Calculated properties

A C atom (bonded to 2 H and 2 C) of intact adsorbed (2,4-dimethylpentadienyl)(ethylcyclopentadienyl)ruthenium on Ru(0001), with a quarter layer of O in hcp hollows (2×2) (coverage 0.99 per nm²) was studied in r2SCAN ΔSCF on r2SCAN+rVV10 geometries (remark: not checked against measurements; the hole is probably overscreened in this small cell), where its core-level C 1s binding-energy shift (relative to C bonded to 2 H and 2 C in gaseous Ru(EtCp)(dmpd), after adding the adsorbate-free surface's work function) equals 0.02 eV and its final-state (screening) part of the C 1s shift (relative to C bonded to 2 H and 2 C in gaseous Ru(EtCp)(dmpd), after adding the adsorbate-free surface's work function) equals -1.53 eV.

An In atom (neighbours O at 2.07, 2.11, 2.12, 2.18 and 2.19 Å; nearest metal In at 3.08 Å; 4.95 Å from the defect) at an O vacancy (charge +1; the missing O was bonded to 2 In and 2 Zn; nearest metals Zn at 2.2 Å, In at 2.2 Å, In at 2.3 Å, Zn at 2.5 Å and Zn at 3.5 Å) in amorphous In-Ga-Zn oxide (In:Ga:Zn = 2:1:1) was studied in HSE06 on r2SCAN geometries (remark: not checked against measurements; a learned potential made the glass; it may ionize in a larger cell; this method's Ga and In couplings were 30 to 70% too small in two measured radicals; the isotropic part lacks core polarization; this form is never the stable one in HSE06), where its ¹¹⁵In Fermi contact hyperfine coupling equals 89.0 MHz, its principal hyperfine parameter Aii of ¹¹⁵In (smallest in magnitude) equals 87.0 MHz, its ¹¹⁵In HFCC (intermediate-magnitude principal component) equals 88.0 MHz and its largest-magnitude eigenvalue of the In-115 hyperfine matrix equals 92.0 MHz.

Substitutional Sb on the Zr site (Sb_{Zr}) in tetragonal zirconium dioxide was studied in r2SCAN with HSE06 band edges (remark: this method missed its lab check), where its q_max (stable charge states) equals 1 e and its minimum stable charge q_min equals -1 e.

An O atom (bonded to 1 In and 2 Ga at 1.82 to 2.25 Å) in amorphous oxide with a metal composition of In:Ga:Zn = 1:3:2 (melt-quench model no. 1, without defects) was studied in LAK on r2SCAN geometries (remark: such values missed their lab check; a learned potential made the glass), where its ¹⁷O NMR quadrupolar coupling parameter C_Q equals 4.48 MHz.

Within r2SCAN meta-GGA, an H atom (neighbours Ga at 1.56 Å (which has 3 O); nearest O at 2.81 and 2.81 Å) at interstitial H (charge -1; as H on metal; nearest metals Ga at 1.6 Å, Zn at 3.1 Å, Zn at 3.2 Å, Ga at 3.2 Å and Zn at 3.3 Å) in low-density amorphous InGaZnO4 (5.24 g/cm³) (remark: such values missed their lab check, which had only other elements; a learned potential made the glass; usually not the lowest form at this charge) is found to have a quadrupolar coupling C_Q(²H) of 0.075 MHz and an asymmetry ηQ of the quadrupole coupling tensor of 0.03.

the gas-phase reaction AlH2(EtCp) → AlH(EtCp) + H was studied in ωB97M-V//PBE0-D3(BJ) (remark: not checked against measurements), where its heat of reaction, ΔH, at 298 K equals 341.4 kJ/mol.

Within LAK on r2SCAN geometries, C-substituted GaAs (F-43m, 1.56% C occupancy on the Ga site, 3.4×10²⁰ cm⁻³) (non-SOC calculation, ordered array of neutral impurities, host at its undoped r2SCAN lattice constants) (remark: not checked against measurements) is found to have a doping-induced valence band edge shift (aligned at the host cores) of -0.011 eV, a remaining spectral weight at the top of the valence band of 98 % and a proportion of the VBM wavefunction residing on C of 0.2 %.

The etch step (*Ge)2(*SiH)Ge(OH) + H2O(g) → (*Ge)2Ge(OH)2 + *SiH2 (H2O breaking the Ge-Si dimer bond) on Si0.5Ge0.5(100)-(2×1), with one H on each dimer atom (1.22 nm² cell) was studied in RPBE//r2SCAN+rVV10 (remark: r2SCAN+rVV10 missed its lab check on barriers; one random arrangement of the alloy), where its intrinsic activation energy (relative to the adsorbed reactant) equals 1.43 eV, its ΔETS (relative to the separated reactants) equals 1.37 eV and its Ea,rev equals 1.14 eV.